Calculated properties

single Ta atom on free-standing monolayer 1H-MoS2 with a single Mo vacancy, in its adsorbed configuration by r²SCAN+rVV10 => Bader charge of Ta 1.88 e, Hirshfeld moment of Ta 0.10 μB, net spin moment 1 μB, shortest Ta-S distance 2.42 Å, shortest Ta-Mo distance 3.17 Å
single Ta atom on unsupported 1H-phase WSe2 monolayer with one substitutional O at an upper-face Se site, where the adatom comes to rest after approaching the upper face by r²SCAN+rVV10 => Bader charge of Ta 1.28 e, Hirshfeld moment of Ta 1.11 μB, net spin moment 1 μB, shortest Ta-O distance 1.86 Å, shortest Ta-W distance 2.54 Å, shortest Ta-Se distance 2.56 Å
clean, distorted cubic TaN(100) surface, surface Ta atom (bonded to 5 N, and to Cl of the adsorbate; 0.6 Å below the adsorbate-free surface's top heavy atom; one of 4 alike) beside intact adsorbed HfCl4, θ = 0.65 nm⁻² by r²SCAN on r²SCAN+rVV10 geometries (remark: the thin slab distorts; the surface is metastable, as it has a lower form) => Bader charge of Ta (ground state) 1.74 e, Bader charge of Ta (with the core hole, counting its charge) 1.25 e, range of the initial-state Ta 4f7/2 shifts over the like atoms (highest less lowest) 0.24 eV
substitutional Ta on the Mo site in amorphous MoN, averaged over the different sites by r2SCAN (remark: a learned potential made the glass) => Bader charge of Ta 1.91 e, Bader volume of Ta 11.6 Å³, magnetic moment of Ta 0.0 μB, distance from Ta to its nearest atom 2.02 Å
amorphous HfO2 sandwiched between TaN(001) electrodes with 4.8 additional O atoms/nm², Ta atom (bonded to 5 N at 2.22 to 2.29 Å; 4.5 Å into the electrode from the electrode's outer plane) in a stack by r2SCAN (remark: one small model of the interface; the stack has a lower, rebuilt form) => Bader charge of Ta (ground state) 1.46 e
amorphous Al2O3 sandwiched between TaN(001) electrodes with 4.8 additional O atoms/nm², Ta atom (bonded to 5 N at 2.04 to 2.31 Å; 2.0 Å from the defect's centre; in the electrode's outer plane) at an O vacancy (2.0 Å into the amorphous Al2O3 from the electrode's outer plane) in a stack by r2SCAN (remark: one small model of the interface; the stack has a lower, rebuilt form; a lower structure may be missing) => Bader charge of Ta (ground state) 1.67 e
TaC(001)/m-HfO2(001)/TaC(001) MIM structure, Ta atom (bonded to 5 C at 2.05 to 2.31 Å; in the electrode's outer plane) in a stack by r2SCAN (remark: one small model of the interface) => Bader charge of Ta (ground state) 1.92 e
amorphous InGaZnO4 with a surface OH density of 6.9 nm⁻², Ta atom (bonded to 5 Cl, and to O of the surface) of intact adsorbed TaCl5, θ = 0.86 nm⁻² by r²SCAN on r²SCAN+rVV10 geometries (remark: one small patch, and a learned potential made the glass; the surface is metastable, as it has a lower form; at best metastable, as a reacted form is lower; a bond of the surface opens; less sure, as electrons probably drifted into a level that the hole pulls down) => Bader charge of Ta (with the core hole, counting its charge) 2.34 e, adsorbate's gain of Bader electrons with the core hole (which overstates the charge transfer) 0.41
lone tantalum atom on a free-standing one-layer 1T-PtS2 membrane with one missing S atom in the top face, adsorption site on approach from below by r²SCAN+rVV10 => Bader charge of Ta 1.49 e, Hirshfeld moment of Ta 1.39 μB, net spin moment 5 μB, shortest Ta-S distance 2.27 Å, shortest Ta-Pt distance 2.89 Å
W2N (space group I41/amd), tantalum diffusion by exchange with a vacancy, W-site substitutional–vacancy pair, vacancy also on the W site by r2SCAN => Bader charge of Ta (at the transition state) 1.29 e, magnetic moment of Ta (at the transition state) 0.0 μB, relaxation volume (at the transition state) 4.4 Å³, shortest Ta-N distance (at the transition state) 2.14 Å, shortest Ta-W distance (at the transition state) 2.67 Å
Ta(110) (clean surface), surface Ta atom (bonded to 10 Ta, and to O of the adsorbate; 0.1 Å above the adsorbate-free surface's top heavy atom; one of 2 alike) beside intact adsorbed MeOH, θ = 0.81 nm⁻² by r²SCAN on r²SCAN+rVV10 geometries (remark: at best metastable, as a reacted form is lower) => Bader charge of Ta (ground state) 0.06 e, Bader charge of Ta (with the core hole, counting its charge) -0.64 e
single interstitial Ta atom in a-Ru37Ta37N26, inserted into the largest voids, then relaxed, average over sites by r2SCAN (remark: a learned potential made the glass) => Bader charge of Ta (at rest) 1.69 e, Bader volume of Ta (at rest) 12.3 Å³, magnetic moment of Ta (at rest) 0.0 μB, distance from Ta to its nearest atom (at rest) 2.07 Å
an extra Ta atom in amorphous TaN, relaxed from the largest voids, mean over sites by r2SCAN (remark: a learned potential made the glass) => Bader charge of Ta (at rest) 1.60 e, Bader volume of Ta (at rest) 13.2 Å³, magnetic moment of Ta (at rest) 0.0 μB, distance from Ta to its nearest atom (at rest) 2.05 Å